Computed values

With GGA-PBEsol, we obtain for ZrWCoSi2 (space group #119) (-1.5% biaxial strain in the (110) plane) (remark: without LO-TO splitting) a maximum zone-center phonon frequency (no LO-TO splitting) of 539 cm⁻¹.
Calculations on GaSb3As4 (space group #164) (on the lattice of GaAl3As4) with SevenNet-l3i5 (machine-learned potential) (remark: without LO-TO splitting) yield a maximum zone-center phonon frequency (no LO-TO splitting) of 243 cm⁻¹.
Calculations on Pt5SiAs (space group P4/mmm) with MACE-MPA-0 (machine-learned potential) (remark: without LO-TO splitting) yield a maximum zone-center phonon frequency (no LO-TO splitting) of 244 cm⁻¹.
Calculations on Ca3Ga2O6 (space group #139) with GGA-PBEsol (remark: without LO-TO splitting) yield a maximum zone-center phonon frequency (no LO-TO splitting) of 690 cm⁻¹.
Calculations on EuVNiAs2 (space group #119) with GGA-PBEsol (remark: without LO-TO splitting) yield a maximum zone-center phonon frequency (no LO-TO splitting) of 329 cm⁻¹.
With r²SCAN+rVV10, we obtain for CaBa2Br6 (space group #166) (remark: without LO-TO splitting) a maximum zone-center phonon frequency (no LO-TO splitting) of 176 cm⁻¹.
Calculations on Pt8Cu (space group #139) with PET-OMat-S (machine-learned potential) (remark: without LO-TO splitting) yield a maximum zone-center phonon frequency (no LO-TO splitting) of 176 cm⁻¹.
With GGA-PBEsol, we obtain for GaAl3BAs5 (space group #160) (remark: without LO-TO splitting) a maximum zone-center phonon frequency (no LO-TO splitting) of 623 cm⁻¹.
Calculations on YPd2Sn (space group #225) with MACE-MPA-0 (machine-learned potential) (remark: without LO-TO splitting) yield a maximum zone-center phonon frequency (no LO-TO splitting) of 164 cm⁻¹.
Calculations on RuCuTi2 (space group Fm-3m) with DFT-LDA (remark: without LO-TO splitting) yield a maximum zone-center phonon frequency (no LO-TO splitting) of 259 cm⁻¹.
With PET-OMat-S (machine-learned potential), we obtain for La5Ag (space group #123) (+3% biaxial strain in the (110) plane, other dimensions held) (remark: without LO-TO splitting) a maximum zone-center phonon frequency (no LO-TO splitting) of 88 cm⁻¹.
With GGA-PBEsol, we obtain for LaRhF6 (space group #148) (remark: doubtful; without LO-TO splitting) a maximum zone-center phonon frequency (no LO-TO splitting) of 585 cm⁻¹.
With HSE06 hybrid DFT, we obtain for LaBiCu2O2Te2 (space group #99) (on the lattice of LaYCu2O2Te2) (remark: without LO-TO splitting) a maximum zone-center phonon frequency (no LO-TO splitting) of 414 cm⁻¹.
Calculations on ZrPdAuSn (space group #216) (on the lattice of ZrPdCuSn) with PET-MAD-S 1.6 (machine-learned potential) (remark: without LO-TO splitting) yield a maximum zone-center phonon frequency (no LO-TO splitting) of 180 cm⁻¹.
With GGA-PBEsol, we obtain for Au2Ge2BiSb (space group #6) (+1% uniaxial strain along [001], other dimensions held) (remark: without LO-TO splitting) a maximum zone-center phonon frequency (no LO-TO splitting) of 155 cm⁻¹.
Calculations on CsY2TlSe4 (space group P-6m2) (+1% uniaxial strain along [0001]) with GGA-PBEsol (remark: without LO-TO splitting) yield a maximum zone-center phonon frequency (no LO-TO splitting) of 225 cm⁻¹.